{"compound": "CsAgCdTe2", "space_group": "I-4m2", "method": "mBJ", "theoretical widest gap near the Fermi level [eV]": 1.806, "theoretical gap between filled and empty levels [eV]": 1.806}
{"compound": "Tl5Br4I", "space_group": "I4/mmm", "system": "(110) surface plane, t_film = 6.6 Å", "method": "DFT (PBEsol)", "ionization energy [eV]": 5.10}
{"compound": "ferroelectric RbH2PO4", "space_group": "Fdd2", "system": "neutral H vacancy, 32-atom cell, from the pure elements", "method": "AM05", "remark": "doubtful: it includes the strain energy of another functional's geometry", "formation energy [eV]": 3.19}
{"compound": "Ga7AlAsSb7", "space_group": "R3m", "method": "hybrid DFT (HSE06)", "theoretical gap between filled and empty levels [eV]": 0.053}
{"compound": "La3BiO6", "space_group": "R-3", "system": "phosphorus substituting for oxygen (site 2 of 2), sublattice concentration 1/24", "method": "DD-r2SCANH", "remark": "doubtful", "theoretical widest gap near the Fermi level [eV]": 2.297}
{"compound": "WRu2Ir", "space_group": "Cmcm", "method": "r2SCAN+SOC", "formation energy [eV/atom]": -0.24}
{"compound": "MgCd2STe2", "space_group": "Imm2", "system": "(010) surface plane, t_film = 6.6 Å", "method": "HISS", "electron affinity [eV]": 3.48}
{"compound": "BiNbO4", "space_group": "I41/a", "system": "(001) surface, 8.4 Å film", "method": "HSE12", "remark": "doubtful: it includes the strain energy of another functional's geometry", "surface energy [J/m2]": 0.54}
{"compound": "BaSr5S3I6", "space_group": "Cm", "method": "HSE06+D3", "mean distance from Sr to its 6 nearest neighbours [Å]": 3.165, "mean distance from Ba to its 6 nearest neighbours [Å]": 3.289}
{"compound": "TaMoS2Se2", "space_group": "P2/m", "system": "ultrathin sheet, 1 layer thick", "method": "r2SCAN+D3(BJ)", "remark": "doubtful", "work function [eV]": 5.97}
{"compound": "CaPdGa2Ge", "space_group": "I4mm", "system": "(100) surface plane, t_film = 4.1 Å", "method": "r2SCAN+SOC", "work function [eV]": 3.67}
{"compound": "LiCaSn", "space_group": "P-6m2", "method": "DFT (PBEsol)", "formation energy [eV/atom]": -0.61}